[PET-OMat-S (machine-learned potential)] Hf2Zr2NbN5 (R-3m): lowest ω_opt(Γ) (< 0 if imaginary) = 80.14 1/cm
[revTPSS] CsRbMnCl4Br2 (I-4m2) (remark: doubtful: it includes the strain energy of another functional's geometry): enthalpy of formation = -1.43 eV per atom
[MVS] Mn2Fe5Co (P3m1) (remark: doubtful: a missing or small moment may come from starting with too little spin, or none): DOS near E_F (about ±0.2 eV) = 1.256 states/eV per atom
[LDA] CrAu5 (C2/m): DOS near E_F (about ±0.4 eV) = 0.482 states/eV per atom, maximum site-projected spin moment = 3.474 μ_B